Calculated properties

Sc5Ru4Pt (space group P4/mmm) by HSEsol -> mean density of states in a window of roughly ±0.2 eV centred on EF 0.379 states/eV per atom
CoAsTe (space group P2_13), (001) face, 11.8 Å thick film by hybrid DFT (HSE06) -> ionization potential (IP) 5.22 eV
Cd2Sn2P3Sb (space group C2), Si incorporated on the P sublattice (site 2 of 2), 1/12 substitution by rev-vdW-DF2 (remark: doubtful: it includes the strain energy of another functional's geometry) -> substitutional energy 1.15 eV
SnPS3 (space group P21/c) by DFT (r2SCAN) -> calculated widest band gap in the vicinity of the Fermi level 2.015 eV, calculated highest occupied to lowest unoccupied eigenvalue gap 2.015 eV
Pt3PdNi4 (space group P4mm), (110) face, 7.6 Å thick film by DFT (PBEsol) -> mean density of states in a window of roughly ±0.2 eV centred on EF 1.641 states/eV per atom, degree of spin polarisation around EF -53.57 %, max. atomic spin moment ms 0.831 μ_B
Li2NbO3 (space group C2/m), (010) face, 13.2 Å thick film by DFT (r2SCAN) -> ionization potential (IP) 3.92 eV
Ta3Nb2Au (space group Cmmm) by HSEsol -> calculated electronic band gap 0.00 eV
Y3Pt2PdIn2Sn (space group Amm2), (010) face, 6.6 Å thick film by DFT (r2SCAN) (remark: doubtful) -> mean density of states in a window of roughly ±0.2 eV centred on EF 0.865 states/eV per atom
Ga4As3Sb (space group I-42m), Pb incorporated on the Ga sublattice, 1/20 substitution by PET-MAD-S 1.6 (machine-learned potential) -> substitutional energy 1.43 eV
BaMgCu2Si2 (space group P-3m1) by PET-OMAD-S (machine-learned potential) -> G_VRH 42.49 GPa, VRH-averaged elastic modulus E 104.9 GPa, c11 140.0 GPa, c12 40.68 GPa, c13 29.38 GPa, c33 117.0 GPa
Tl2Sn2S3 (space group C2/c), neutral Sn-site vacancy, 28-atom supercell, referenced to the pure elements by DFT (r2SCAN) -> E_form 1.43 eV
TiSnS4 (space group P2_1/c), (001) face, 9.1 Å thick film by hybrid DFT (HSE06) -> calculated electronic band gap 0.85 eV
orthorhombic perovskite CaRuO3, (001) face, 5.3 Å thick film by HSEsol (remark: doubtful: the result may have an error that comes from the set-up or the analysis) -> max. atomic spin moment ms 1.159 μ_B
Ni2AuZn (space group P4/mmm), Cu substituting for Zn, 1 in 8 by DFT (r2SCAN) -> mean density of states in a window of roughly ±0.4 eV centred on EF 0.755 states/eV per atom, degree of spin polarisation around EF -58.69 %, total spin magnetic moment of the cell 6.512 μ_B, max. atomic spin moment ms 0.461 μ_B
Ir3Co (space group P-6m2), Pd incorporated on the Ir sublattice (next to 12 Ir), 1/27 substitution by DFT (PBEsol) -> substitutional energy 0.30 eV
Sc5CCl8 (space group C2/m) by DFT (LDA) -> mean density of states in a window of roughly ±0.4 eV centred on EF 0.374 states/eV per atom
Ba2Sb2As3P (space group P1) by DFT (r2SCAN) -> density 5.393 g/cm³, average nearest-neighbour interatomic distance 2.674 Å, unit-cell edge length a 6.267 Å, b-axis lattice constant 6.525 Å, lattice constant c 6.529 Å, mean As–neighbor distance (2 nearest neighbors) 2.536 Å
Sr2PtAuAl12 (space group I4/mmm) by r2SCAN-L -> ΔEf -0.43 eV atom⁻¹
GaAl3N3Sb (space group P3m1), 2D form, 2 monolayers by rVV10 (remark: doubtful) -> energy of cleavage 0.63 J/m^2
Pd8AuIn2 (space group C2/m) by DFT (PBEsol) -> elastic-constant Debye temperature TD 279.7 K
HfAl, thin film exposing the (110) face, thickness ≈ 12 Å, Zr substituted for the outermost Hf by DFT (PBEsol) -> calculated electronic band gap 0.00 eV
Pb7SnSe8 (space group P-1), neutral Pb-site vacancy (site 2 of 4), 32-atom supercell, referenced to the pure elements by DFT (PBEsol) -> E_form 1.59 eV
YRu4Sn6 (space group I-42m), (001) face, 4.9 Å thick film by MACE-MPA-0 (machine-learned potential) -> surface energy γ 1.15 J/m^2
TiRhP (space group P31m) by hybrid DFT (HSE06) -> mean density of states in a window of roughly ±0.4 eV centred on EF 0.392 states/eV per atom